First-principles data

crystal & symmetry & functional & wavelength (dip in reflectance) [nm] & reflectance (dip in reflectance) [%] \\
\hline
Ru2AuAl3 & Cmmm & r²SCAN & 400 & 39 \\
La3Zn4Ge4 & Immm & r²SCAN & 560 & 49 \\
ZrNi4Ru & F-43m & r²SCAN & 420 & 53 \\
ThRh2 & P63/mmc & r²SCAN & 520 & 52 \\
BaZn2AlSn & I4mm & r²SCAN & 720 & 46 \\
SrLaPdPt & Amm2 & r²SCAN & 570 & 41 \\
La2Pd3ZnSi4 & P-4m2 & r²SCAN & 670 & 46 \\
Mg2Ir2Al & P4/mbm & r²SCAN & 400 & 41 \\
Ru2GaSn & P4/mmm & r²SCAN & 410 & 38 \\
Zr2PtIn & P4/mmm & r²SCAN & 400 & 41 \\
quaternary Heusler MnFeCoSi & - & r²SCAN & 410 & 48 \\
PtAuIn2 & P-3m1 & r²SCAN & 430 & 49 \\
Zr5Ru4Zn & P4/mmm & r²SCAN & 450 & 48 \\
BaMg2GaSi & I4mm & r²SCAN & 520 & 43 \\
Y4NBr3Cl2 & C2/m & r2SCAN+rVV10 & 580 & 30 \\
Hf2ZnC & R3m & r²SCAN & 420 & 33 \\